Task: estimate the HSE result for L12 Pt₃Ga in Pm-3m, no. 221 (r2SCAN structure) (remark: the lattice has imaginary phonons at 295 K in one or more functionals).
Answer: ballistic conductance per area (across the (001) plane) 0.656 ×10¹⁵ S/m², ballistic conductance per area (across the (110) plane) 0.638 ×10¹⁵ S/m² and ballistic conductance per area (across the (111) plane) 0.657 ×10¹⁵ S/m²

Task: estimate the r2SCAN+SOC result for YRhGa in Pnma (r2SCAN structure, axes b < a < c).
Answer: ballistic conductance per area (across the (001) plane) 0.221 ×10¹⁵ S/m², ballistic conductance per area (across the (100) plane) 0.431 ×10¹⁵ S/m², ballistic conductance per area (across the (010) plane) 0.614 ×10¹⁵ S/m², ballistic conductance per area (across the (110) plane) 0.604 ×10¹⁵ S/m², ballistic conductance per area (across the (101) plane) 0.359 ×10¹⁵ S/m² and ballistic conductance per area (across the (011) plane) 0.551 ×10¹⁵ S/m²

Q: What does HSE give for TiCu₄ in Pnma, no. 62 (r2SCAN structure, axes b < a < c)?
A: The ballistic conductance per area (across the (001) plane) is 0.458 ×10¹⁵ S/m², the ballistic conductance per area (across the (100) plane) is 0.419 ×10¹⁵ S/m², the ballistic conductance per area (across the (010) plane) is 0.507 ×10¹⁵ S/m², the ballistic conductance per area (across the (110) plane) is 0.462 ×10¹⁵ S/m², the ballistic conductance per area (across the (101) plane) is 0.415 ×10¹⁵ S/m² and the ballistic conductance per area (across the (011) plane) is 0.492 ×10¹⁵ S/m².

Task: estimate the LAK result for YCo₂B₂ in I4/mmm, no. 139 (r2SCAN structure).
Answer: ballistic conductance per area (across the (001) plane) 0.664 ×10¹⁵ S/m², ballistic conductance per area (across the (100) plane) 0.443 ×10¹⁵ S/m², ballistic conductance per area (across the (110) plane) 0.490 ×10¹⁵ S/m², ballistic conductance per area (across the (101) plane) 0.489 ×10¹⁵ S/m² and ballistic conductance per area (across the (111) plane) 0.496 ×10¹⁵ S/m²

Q: What does r²SCAN give for Au₂InGa₂ in P6₃/mmc, no. 194 (remark: not checked against measurements)?
A: The ballistic conductance per area (across the (0001) plane) is 0.482 ×10¹⁵ S/m², the ballistic conductance per area (across the (10-10) plane) is 0.677 ×10¹⁵ S/m², the ballistic conductance per area (across the (11-20) plane) is 0.689 ×10¹⁵ S/m², the ballistic conductance per area (across the (10-11) plane) is 0.666 ×10¹⁵ S/m² and the ballistic conductance per area (mean over all planes) is 0.611 ×10¹⁵ S/m².

Q: What does LAK give for TaMoN in P4/nmm, no. 129 (r2SCAN structure) (remark: the lattice has imaginary phonons at 295 K in one or more functionals)?
A: The ballistic conductance per area (across the (001) plane) is 0.195 ×10¹⁵ S/m², the ballistic conductance per area (across the (100) plane) is 0.729 ×10¹⁵ S/m², the ballistic conductance per area (across the (110) plane) is 0.640 ×10¹⁵ S/m², the ballistic conductance per area (across the (101) plane) is 0.680 ×10¹⁵ S/m² and the ballistic conductance per area (across the (111) plane) is 0.622 ×10¹⁵ S/m².

Q: What does r²SCAN give for TlCu4Se3 in P4/mmm (r2SCAN structure)?
A: The ballistic conductance per area (across the (001) plane) is 0.100 ×10¹⁵ S/m², the ballistic conductance per area (across the (100) plane) is 0.289 ×10¹⁵ S/m², the ballistic conductance per area (across the (110) plane) is 0.280 ×10¹⁵ S/m², the ballistic conductance per area (across the (101) plane) is 0.273 ×10¹⁵ S/m² and the ballistic conductance per area (across the (111) plane) is 0.271 ×10¹⁵ S/m².

Q: What does GGA-PBEsol give for BaRh₃Pb₆ in Cmcm, no. 63 (r2SCAN structure, axes c < a < b)?
A: The ballistic conductance per area (across the (111) plane) is 0.391 ×10¹⁵ S/m².

Task: estimate the LAK result for mitrofanovite Pt3Te4 in R-3m (r2SCAN structure) (remark: without dispersion, so weakly bound layers or chains may lie too far apart).
Answer: ballistic conductance per area (across the (0001) plane) 0.219 ×10¹⁵ S/m², ballistic conductance per area (across the (10-10) plane) 0.395 ×10¹⁵ S/m², ballistic conductance per area (across the (11-20) plane) 0.388 ×10¹⁵ S/m² and ballistic conductance per area (across the (10-11) plane) 0.396 ×10¹⁵ S/m²

Q: What does r2SCAN+SOC give for Y₄C₅ in Pbam, no. 55 (r2SCAN structure, axes c < a < b)?
A: The ballistic conductance per area (across the (001) plane) is 0.395 ×10¹⁵ S/m², the ballistic conductance per area (across the (100) plane) is 0.289 ×10¹⁵ S/m², the ballistic conductance per area (across the (010) plane) is 0.308 ×10¹⁵ S/m², the ballistic conductance per area (across the (110) plane) is 0.310 ×10¹⁵ S/m², the ballistic conductance per area (across the (101) plane) is 0.392 ×10¹⁵ S/m² and the ballistic conductance per area (across the (011) plane) is 0.399 ×10¹⁵ S/m².

Q: What does LAK give for niobium (Nb) (r2SCAN structure)?
A: The ballistic conductance per area (across the (001) plane) is 1.91 ×10¹⁵ S/m², the ballistic conductance per area (across the (110) plane) is 1.84 ×10¹⁵ S/m² and the ballistic conductance per area (across the (111) plane) is 1.85 ×10¹⁵ S/m².

Task: estimate the LAK result for LiLuSn in P6₃mc, no. 186 (r2SCAN structure).
Answer: ballistic conductance per area (across the (0001) plane) 0.130 ×10¹⁵ S/m², ballistic conductance per area (across the (10-10) plane) 0.153 ×10¹⁵ S/m², ballistic conductance per area (across the (11-20) plane) 0.155 ×10¹⁵ S/m² and ballistic conductance per area (across the (10-11) plane) 0.146 ×10¹⁵ S/m²